* a-InGaZnO₄ cooled at a rate of 270 × 10¹² K/s, Zn atom (bonded to 4 O; 3.84 Å from the defect) at interstitial H (charge -1; as H on metal; nearest metals Zn at 1.7 Å, In at 2.0 Å, Zn at 2.1 Å, Ga at 2.7 Å and Ga at 3.4 Å): LAK on r²SCAN geometries (remark: such values missed their lab check; a learned potential made the glass; usually not the lowest form at this charge) C_Q(⁶⁷Zn) 26.8 MHz